Computed values

Sc11Ir4 [Fm-3m] was studied in r²SCAN, where its wavelength at the reflectance minimum equals 740 nm and its dip reflectivity R_dip equals 42 %.

TaZn [P4/mmm] was studied in r²SCAN, where its wavelength at the reflectance minimum equals 470 nm and its dip reflectivity R_dip equals 44 %.